DFT results

According to DFT-PBE, MnAuSb (F-43m) has a magnetic moment of 0.00 μB per atom.